First-principles data

| formula | symmetry | case | theory | remark | result | measured |
|---|---|---|---|---|---|---|
| Mg₄MnSTe₄ (100) | I4̄ | 9.8 Å slab | DFT (r2SCAN) | - | maximum site-projected spin moment 4.382 Bohr magnetons | - |
| francium niobium fluoride (FrNbF₆) | R3̄ | (112̄0) face, 4.1 Å slab | DFT (r2SCAN) | doubtful: this method may have relaxed the cell to another structure than the given one | ionization potential 9.72 eV | - |
| strontium indium aluminum silicide (Sr₃InAlSi₂) | Imm2 | (010) face, 9.5 Å slab | HSE12s | - | density of states within about 0.2 eV of the Fermi energy 0.431 states/eV per atom | - |
| romarchite (tin monoxide) | - | freestanding sheet, 1-layer-thick film | rev-vdW-DF2 | - | ionization potential 5.60 eV | SnO (P4/nmm): ionisation energy = 4.65 eV (film, p-type, measured in air, photoelectron spectroscopy in air) |